{"formula": "thermal (plasma-free) ALD of Mo on the (321) face of molybdenum with each Mo((CH3)3CN)2(N(CH3)2)2 dose followed by a dose of N2H4", "case": "doses: 10 Pa for 2 s then 100 Pa for 10 s, with 5 s purges", "xc": "a mean-field microkinetic model on optB88-vdW//rev-vdW-DF2 (worse than guessing on published processes)", "remark": "this model missed its lab check; every site acts as a step edge in the model; the model has no sink for the precursor's carbon, so any that stays limits growth; saturation is unsure, as dense layers rebuild the surface; no growth of Mo, with solid MoC favoured; that may be false, as this functional puts deposition too far uphill", "net GPC (Mo, 300 °C) [atoms/nm²]": 0.00, "net GPC (Mo, 400 °C) [atoms/nm²]": 0.041}